DFT results

[r2SCAN + T-matrix and Boltzmann transport] diamond cubic Si (space group Fd-3m), Co on Si's site, charge -1, no free-carrier scattering (remark: this method missed its lab check on dopants that give free carriers; rough, as its electronic state depends on the k-points; its structure depends on the supercell's size): concentration of defects at which the phonon thermal conductivity at 300 K falls by 10% = 1.8e+18 cm^-3, concentration of defects at which the phonon thermal conductivity at 300 K falls by 50% = 3.8e+19 cm^-3